bare W(110) versus amorphous Si$_{3}$N$_{4}$ with 4.3 NH$_{2}$ and 4.3 NH per nm², initial uptake of tricarbonyl(cycloheptatriene)molybdenum after the inhibitor acetylacetone (enol) (100 Pa; a layer with a one-molecule gap in each cell wherever it stays), precursor at 10 Pa by transition-state theory on rev-vdW-DF2//r2SCAN+rVV10 (no better than guessing on published processes) (remark: this method missed its lab check on sticking probabilities; first steps on ideal surfaces, not a film's selectivity; one patch of a glass that a learned potential made; the slab has a lower form; this approach missed its lab check on selectivity; uptake on W(110) may be too high) -> log10 of the ratio of the uptake rate on W(110) to that on Si$_{3}$N$_{4}$ at 150 °C 15.4, log10 of the ratio of the uptake rate on W(110) to that on Si$_{3}$N$_{4}$ at 250 °C 13.5, log10 of the ratio of the uptake rate on W(110) to that on Si$_{3}$N$_{4}$ at 350 °C 12.2